First-principles data

With WC, we obtain for the (110) surface of YAlSi (I41md) (7.2 Å film) (remark: doubtful: it includes the strain energy of another functional's geometry) a γ_surf of 1.26 J/m2.

Calculations on Zr4Zn2O (P-1, no. 2) with MS1 yield an electronic density of states near the Fermi level (within about 0.4 eV) of 0.765 states/eV per atom.

With PET-MAD-S 1.6 (machine-learned potential), we obtain for Mo4Rh5Zn (P4/mmm) an elastic stiffness c44 of 135.4 GPa, a ν (Hill average) of 0.297, a longitudinal wave velocity of the polycrystalline aggregate of 5.651 km s⁻¹, a transverse sound velocity vt of the polycrystalline aggregate of 3.034 km s⁻¹ and a Debye characteristic temperature from elastic data of 415.6 K.

Calculations on Ba2SiSe4 (P21/m, no. 11) with HSE06 yield a calculated maximum gap around the Fermi energy of 3.271 eV and a calculated electronic gap between occupied and empty levels of 3.271 eV.